Calculated properties

The reaction SiH4(g) + Cl* → H* + SiH3Cl(g) (exchange with a surface group; the two bonds swap partners) at a surface Si atom on Cl-terminated Si(110) (surface supercell of 1.25 nm²) was studied in r2SCAN+rVV10 (remark: not checked against measurements; includes the strain of a crowded layer), where its E_ads before reaction (negative = bound) equals -0.16 eV, its energy of the separated products relative to the separated reactants equals -0.46 eV, its pre-desorption reaction energy, from separated reactants to adsorbed products equals -0.70 eV and its energy of desorption of the gaseous product equals 0.24 eV.